{"formula": "t-phase ZrO2 (P42/nmc) with 18.8% Al (cation-site basis) and 4.69% compensating O vacancies (O-site basis)", "case": "fully relaxed, single Zr26Al6O61 SQS", "xc": "LDA", "remark": "not checked against measurements; the tetragonal cell is distorted, and is tetragonal only on average", "shortest edge of the pseudocubic cell [Å]": 4.968, "middle edge of the pseudocubic cell [Å]": 5.017, "longest edge of the pseudocubic cell [Å]": 5.100}
{"formula": "Pca2₁ HfO2 with 6.25% Sc on cation sites, compensated by vacancies on 1.56% of O sites", "case": "(001) film, equibiaxial strain -3%, one SQS realization, cell contents Hf30Sc2O63", "xc": "LDA", "remark": "not checked against measurements", "lattice constant a [Å]": 5.019, "lattice constant b [Å]": 4.827, "lattice constant c [Å]": 5.119}
{"formula": "reaction Mo(acac)* + O* → Mo(CH3C(O)CHC(CH2)O)* + OH* on Mo(321)", "case": "acac: acetylacetonate", "xc": "rev-vdW-DF2", "remark": "the barrier may be too low, as DFT didn't follow the whole path", "C-H distance in the transition state (breaking bond) [Å]": 1.56, "H-O distance in the transition state (forming bond) [Å]": 1.13, "magnitude of the transition state's imaginary frequency (rigid slab) [cm-1]": 823, "net Bader charge on the adsorbate in the transition state [e]": -2.14, "zero-point correction to the forward barrier [eV]": -0.09}
{"formula": "gas-phase dissociation HfCl3(NEt2) → HfCl3 + NEt2", "xc": "r2SCAN-D4//ωB97X-D3(BJ)", "remark": "not checked against measurements", "bond dissociation energy at 0 K [eV]": 4.02}
{"formula": "CaPd5", "sg": "P6/mmm", "xc": "TASK", "remark": "not checked against measurements", "ballistic conductance per area (across the (0001) plane) [×10¹⁵ S/m²]": 0.885, "ballistic conductance per area (across the (10-10) plane) [×10¹⁵ S/m²]": 0.595, "ballistic conductance per area (across the (11-20) plane) [×10¹⁵ S/m²]": 0.610, "ballistic conductance per area (across the (10-11) plane) [×10¹⁵ S/m²]": 0.848, "ballistic conductance per area (mean over all planes) [×10¹⁵ S/m²]": 0.763}
{"formula": "θ-Al2O3", "sg": "C2/m", "case": "vacancy of Al next to a vacancy of O, charge +1, spin 1, on the Al site with 4 O at a mean 1.77 Å and the O site with 3 Al at a mean 1.83 Å, about C1 symmetry, nucleus: O with 4 Al at 1.80 to 2.03 Å, 2.63 Å from the atom with the most spin", "xc": "HSE06", "isotropic ¹⁷O hyperfine coupling a [MHz]": -3.36, "axial ¹⁷O hyperfine coupling b (A∥ = a + 2b) [MHz]": -2.74, "quadrupole coupling eQVzz/h of ¹⁷O [MHz]": -0.94, "field-gradient asymmetry η": 0.64, "net spin on the atom (in its Voronoi cell) [electrons]": 0.028, "net s spin on the atom (in its PAW sphere) [electrons]": 0.001}
{"formula": "monoclinic HfO2", "sg": "P21/c, no. 14", "case": "B-on-Hf substitution, charge +1, spin 1, about C1 symmetry, nucleus: O with 3 Hf at 2.07 to 2.12 Å, 2.85 Å from the atom with the most spin", "xc": "HSE06", "remark": "a lower, rearranged state exists", "principal ¹⁷O hyperfine value (smallest in size) [MHz]": -1.29, "principal ¹⁷O hyperfine value (middle in size) [MHz]": -2.78, "principal ¹⁷O hyperfine value (largest in size) [MHz]": -11.4, "core-polarization part of the isotropic ¹⁷O hyperfine coupling [MHz]": 3.10}
{"formula": "second intermediate in the aqueous cleavage of the Si-Ge bond of Si(OH)3-GeH3 (a cluster model of SiGe) by water", "case": "3 further explicit waters, in pure water, associative path; at this point: with the bond broken and a new group on the center", "xc": "ωB97M-V/SMD//B3LYP-D4", "intrinsic atomic orbital charge on the central Si [e]": 1.95, "intrinsic atomic orbital charge on the leaving Ge [e]": -0.33}
{"formula": "amorphous In-Zn oxide (In:Zn = 1:1)", "case": "Zn atom (neighbours O at 1.90, 1.97, 1.99 and 2.20 Å; nearest metal Zn at 2.91 Å; 2.77 Å from the defect) at an O vacancy (charge +2; the missing O was bonded to 2 In and 1 Zn; nearest metals In at 2.0 Å, In at 2.1 Å, Zn at 2.8 Å, Zn at 3.3 Å and Zn at 3.5 Å)", "xc": "r2SCAN", "remark": "not checked against measurements; a learned potential made the glass; without the cell's charged background, about 0.2 eV higher per unit of positive charge; with the core hole its sign may differ", "initial-state Zn 1s binding-energy shift (relative to its element's mean in the defect-free film) [eV]": 0.41, "initial-state Zn 1s binding-energy shift (relative to the same atom without the defect) [eV]": 0.80}
{"formula": "clean NiSi(010) slab (Miller indices referred to the Pnma cell with b shortest)", "case": "B atom (in BF2; bonded to 2 F, and to Si of the surface) of reacted BF3 (split into BF2 (on Si) and F (on Si)), at a coverage of 0.89/nm²", "xc": "RPBE ΔSCF on r2SCAN+rVV10 geometries", "remark": "its lab check passed, but had no case like this; the thin slab distorts; the surface is metastable, as it has a lower form; other products may be lower", "core-level B 1s binding energy (from the Fermi level, calibrated to one measured line) [eV]": 191.82}
{"formula": "β-Si3N4(0001) with 6.0 NH2 and 6.0 NH per nm²", "case": "O atom (bonded to H and C; accepting an H bond from N, donating an H bond to O) of intact adsorbed hexafluoroacetylacetone (enol), coverage 0.67 per nm²", "xc": "HSE06 ΔSCF on r2SCAN+rVV10 geometries", "remark": "its lab check passed, but had no case like this; at best metastable, as a reacted form is lower", "core-level O 1s binding energy (from the vacuum level of the adsorbate-free surface, calibrated to one measured line) [eV]": 535.99}
{"formula": "clean W(110)", "case": "reaction Mo(cht)(CO)3 → C10H7MoO3* + H* (by C-H scission; Mo(cht)(CO)3 = tricarbonyl(cycloheptatriene)molybdenum) at a full inhibitor layer of acetylacetone (enol) (bound by Hacac → C5H7O2* + ½ H2; 2.7 per nm²), less one molecule per cell,, 1.48 nm² periodic slab, gas held at 10 Pa", "xc": "transition-state theory on optB88-vdW//r2SCAN+rVV10", "remark": "not checked against measurements; with estimated vibrations", "Arrhenius activation energy of the reaction from the adsorbed state (250 °C) [eV]": 0.54, "log10 of the rate constant of the reaction from the adsorbed state in s⁻¹ (250 °C)": 7.9, "log10 of the reverse rate constant in s⁻¹ (250 °C)": 8.5, "log10 of the reaction probability per collision (250 °C)": 0.0}
{"formula": "neutral Ne atom interacting with a neutral Ga atom in vacuum", "case": "head-on impact, CM-frame energies, lowest electronic state obtained", "xc": "scalar-relativistic MP2", "remark": "not checked against measurements", "distance of closest approach (at 3000 eV) [Å]": 0.2782}
{"formula": "Pd2Al3", "sg": "P-3m1, no. 164", "case": "aluminum atoms randomly occupying palladium lattice sites, 15% of Pd sites, equivalent to 6.0 per 100 total lattice sites", "xc": "PBEsol", "density [g/cm³]": 5.58, "volume change from the perfect crystal with as many sites (uncertain by 0.5 points or more) [%]": 1.6}
{"formula": "AbBcA BaCcB → AbBcA CbAaC sliding pathway of bilayer α-In2Se3 with its four-coordinate sides on the outside", "case": "strain: +4% biaxial, stacking order: bottom → top, anions: uppercase", "xc": "HSE06-D3(BJ) on r2SCAN+rVV10 geometries", "remark": "not checked against measurements", "change in the electrostatic potential step (vacuum above minus below) [mV]": -8.0, "switchable 2D polarization (half the magnitude of the change in the vertical dipole per area) [pC/m]": 0.036}
{"formula": "gas-phase reaction ScCp2(OiPr) → ScCp2 + OiPr", "xc": "CCSD(T)//PBE0-D3(BJ)", "remark": "not checked against measurements", "bond dissociation enthalpy at 298 K [kJ/mol]": 468.0}
{"formula": "α-cristobalite SiO2(101) with 4.9 single silanols per nm²", "case": "surface O atom (bonded to H and Si, and to Sn of the adsorbate; donating an H bond to O; 0.1 Å below the adsorbate-free surface's top heavy atom) beside the adsorbed product of the step Sn-O-H* + Hf(NMe2)4 → Sn-O-Hf(NMe2)3* + HNMe2 (earlier: SnCl4 binds at O-H and loses Cl as HCl, then H2O replaces the grafted group's Cl with OH, releasing HCl (three times)), coverage 0.61 per nm²", "xc": "r2SCAN ΔSCF on r2SCAN+rVV10 geometries", "remark": "its lab check passed, but had no case like this; the product may have lower forms", "core-level O 1s binding energy (from the vacuum level of the adsorbate-free surface, calibrated to one measured line) [eV]": 539.39, "core-level O 1s binding-energy shift (relative to the substrate's own line) [eV]": 1.42, "initial-state part of the O 1s shift (relative to the substrate's own line) [eV]": 1.60, "final-state (screening) part of the O 1s shift (relative to the substrate's own line) [eV]": -0.18}
{"formula": "Br⁺ + Cu + 2e⁻ channel in the electron ionization of gas-phase CuBr", "xc": "r2SCAN-D4//ωB97X-D3(BJ)", "remark": "not checked against measurements; includes a large, rough spin-orbit shift", "thermochemical threshold energy at 0 K [eV]": 15.15}
{"formula": "free-standing monolayer 1H-MoS2 with one Nb_Mo substitutional defect and one adsorbed Fe atom", "xc": "rev-vdW-DF2 on r2SCAN+rVV10 geometries", "remark": "not checked against measurements; the path crosses beside the opening", "barrier to pass through the sheet from where it lands [eV]": 2.36}
{"formula": "the reaction C2H4* → CH2CH* + H* on Ni-terminated δ-Ni2Si(100) (axes b < a < c)", "xc": "RPBE//rev-vdW-DF2", "activation barrier from the adsorbed reactant [eV]": 1.14, "energy of the transition state relative to the gas-phase reactant [eV]": 0.35}
{"formula": "gas-phase dissociative ionization e⁻ + Cu(acac)(PF3) → Cu(PF3) + acac⁺ (rearranged) + 2 e⁻", "case": "acac: acetylacetonato", "xc": "PBE0-D3(BJ)//ωB97X-D3(BJ)", "remark": "not checked against measurements", "thermochemical threshold energy at 0 K [eV]": 12.75}
{"formula": "the reaction SiI* → I* + Si* on Si-terminated NbSi2(10-12)", "xc": "harmonic transition-state theory on RPBE//rev-vdW-DF2", "remark": "a pose with a barely broken bond is lower; the saddle is mainly another motion than the bond's breaking", "log10 of the forward rate constant in s⁻¹ (200 °C)": 6.4, "log10 of the forward rate constant in s⁻¹ (300 °C)": 7.4, "log10 of the forward rate constant in s⁻¹ (400 °C)": 8.1}
{"formula": "three-layer MoSe2/WSe2/WSe2 vdW heterostack with MoSe2 at the bottom and stacking order AbA-BaB-AbA", "case": "stacking order: bottom → top, anions: uppercase, in-plane lattices: strained to match", "xc": "rev-vdW-DF2", "remark": "not checked against measurements", "spacing between the facing atomic planes of layers 1 and 2 (from the bottom) [Å]": 3.168, "spacing between the facing atomic planes of layers 2 and 3 (from the bottom) [Å]": 3.175}
{"formula": "gas-phase reaction AsMe2(OtBu) → AsMe2 + OtBu", "xc": "a collision-limit estimate on ωB97M-V//PBE0-D3(BJ)", "remark": "not checked against measurements", "log10 of an upper bound on the high-pressure rate constant in s⁻¹ (200 °C)": -13.9, "log10 of an upper bound on the high-pressure rate constant in s⁻¹ (300 °C)": -8.1, "log10 of an upper bound on the high-pressure rate constant in s⁻¹ (400 °C)": -4.1}
{"formula": "adsorbed NO on Si-terminated CoSi2(111) carrying 2.7 pre-adsorbed Co per nm²", "case": "surface cell area 1.12 nm²", "xc": "RPBE//rev-vdW-DF2", "remark": "the same calculation in rev-vdW-DF2 missed its lab check on clean surfaces; the program warned about an electronic state", "adsorption energy (negative if bound) [eV]": -2.46, "change in adsorption energy from the clean surface (positive if weaker) [eV]": -1.43}
{"formula": "CH3CH* → CH2CH* + H* on the Si-terminated tetragonal MoSi2(112) surface", "xc": "rev-vdW-DF2", "C-H distance in the transition state (breaking bond) [Å]": 1.64, "magnitude of the transition state's imaginary frequency (rigid slab) [cm-1]": 1013, "net Bader charge on the adsorbate in the transition state [e]": -1.15, "zero-point correction to the forward barrier [eV]": -0.16}
{"formula": "gas-phase reaction SiH3OCH(CH3)2 → CH3C(CH3)O + SiH4", "xc": "PBE0-D3(BJ)", "magnitude of the transition state's imaginary frequency [cm-1]": 746, "C-H distance in the transition state (breaking bond) [Å]": 1.503, "Si-O distance in the transition state (breaking bond) [Å]": 2.026, "Si-H distance in the transition state (forming bond) [Å]": 1.597}
{"formula": "hexagonal wurtzite Al0.67Sc0.33N with a cation-site Zn fraction of 8.33% and an anion-site O fraction of 8.33%", "case": "single-domain, fully relaxed Al28Sc16Zn4N44O4 supercell, one special quasi-random structure", "xc": "LDA", "remark": "not checked against measurements", "elastic constant C11 [GPa]": 299, "elastic constant C12 [GPa]": 165, "elastic constant C13 [GPa]": 136, "elastic constant C33 [GPa]": 171, "elastic constant C44 [GPa]": 100}
{"formula": "amorphous Ga2O3", "case": "O atom (bonded to 3 Ga; to 4 Ga without the defect; 3.82 Å from the defect) at an O vacancy holding one H (charge +1; as H on metal; the missing O was bonded to 3 Ga; nearest metals Ga at 1.8 Å, Ga at 1.8 Å, Ga at 2.6 Å, Ga at 3.1 Å and Ga at 3.4 Å)", "xc": "HSE06 on r2SCAN geometries", "remark": "such values missed their lab check; a learned potential made the glass", "quadrupole coupling C_Q of ¹⁷O [MHz]": -3.25}
{"formula": "Al2O3 on indium-terminated (001) InP", "case": "In atom (bonded to 3 O at 2.05 to 2.37 Å and 2 P at 2.61 to 2.82 Å; 0.2 Å into the InP from the interface) in a stack", "xc": "HSE06", "remark": "one small model of the interface", "intrinsic-atomic-orbital (IAO) charge of In (ground state) [e]": 1.00}
{"formula": "RuSi", "sg": "Pm-3m, no. 221", "case": "isolated 0.21 nm thick (110) slab, 1 monolayer", "xc": "r2SCAN", "remark": "magnetic here, unlike the bulk, perhaps spuriously", "largest atomic magnetic moment [μB]": 1.24, "lowest atomic magnetic moment (negative if opposed to the largest) [μB]": -0.05, "net sum of the atomic magnetic moments (per 2-atom cell) [μB]": 1.19}
{"formula": "low-density a-InGaZnO4 model with ρ = 5.24 g·cm⁻³", "case": "O atom (of those within 4 Å) whose 1s level changes most at an O vacancy (charge +2)", "xc": "LAK with a full core hole on r2SCAN geometries", "remark": "such values missed their lab check; a learned potential made the glass; most sites include a lasting rearrangement of the glass", "shift of the centroid of the O K-edge absorption (relative to the same atom without the defect, mean over 16 sites) [eV]": -0.17, "shift of the centroid of the O K-edge absorption (relative to the same atom without the defect, lowest of 16 sites) [eV]": -0.54, "shift of the centroid of the O K-edge absorption (relative to the same atom without the defect, highest of 16 sites) [eV]": 0.14, "scatter (1σ) of the shift of the centroid of the O K-edge absorption (over 16 sites) [eV]": 0.20}